Calculated properties

crystal & case & theory & remark & calculated band-gap energy of the slab before the impulse is applied [eV] \\
\hline
(110)-oriented Si slab with each top Si atom singly terminated by H & recoil ejection of SiH from the surface, kick along the outward normal to the group SiH as a whole, which has 3 Si-Si bonds to the surface and whose Si lies 1.22 Å below the highest atom, 1.25 nm² cell at 0 K & r2SCAN meta-GGA & on a coarse k-mesh that may miss the band edges & 2.10 \\